{"compound": "AuPdGa2", "space_group": "Fm-3m", "method": "MACE-MPA-0 (machine-learned potential)", "C11 [GPa]": 95.13, "C12 [GPa]": 96.47, "C44 [GPa]": 1.33}
{"compound": "trigonal MnZnPI", "space_group": "P3m1", "method": "PET-OMat-S (machine-learned potential)", "remark": "not the ground state", "C11 [GPa]": 37.87, "C12 [GPa]": 54.57, "C13 [GPa]": -10.10, "C33 [GPa]": 39.20, "C44 [GPa]": -3.03}
{"compound": "Li4AgInSi2", "space_group": "R-3m", "method": "PET-OMat-S (machine-learned potential)", "C11 [GPa]": 91.22, "C12 [GPa]": 31.26, "C13 [GPa]": 15.81, "C33 [GPa]": 104.2, "C44 [GPa]": 12.09}
{"compound": "cubic CrFeCoCu", "space_group": "F-43m", "method": "PET-OMat-S (machine-learned potential)", "C11 [GPa]": 138.2, "C12 [GPa]": 183.4, "C44 [GPa]": 86.39}
{"compound": "rhombohedral PbHgS2", "space_group": "R-3m", "method": "MACE-MPA-0 (machine-learned potential)", "C11 [GPa]": 59.54, "C12 [GPa]": 74.70, "C13 [GPa]": 48.78, "C33 [GPa]": 82.93, "C44 [GPa]": -13.38}
{"compound": "tetragonal TiVO4", "space_group": "I-4m2", "method": "PET-OMat-S (machine-learned potential)", "C11 [GPa]": 103.8, "C12 [GPa]": 333.4, "C13 [GPa]": 127.8, "C33 [GPa]": 188.6, "C44 [GPa]": 42.18}
{"compound": "PbSiP2", "space_group": "P3m1", "method": "PBE+D3", "remark": "doubtful: the cell is unstable against strain in DFT", "C11 [GPa]": 100.8, "C12 [GPa]": 27.32, "C13 [GPa]": 4.30, "C33 [GPa]": 33.13, "C44 [GPa]": -6.95}
{"compound": "tetragonal RuPdGe", "space_group": "P4/nmm", "method": "SevenNet-0 (machine-learned potential)", "C11 [GPa]": 167.4, "C12 [GPa]": 164.2, "C13 [GPa]": 150.7, "C33 [GPa]": 272.6, "C44 [GPa]": -63.08}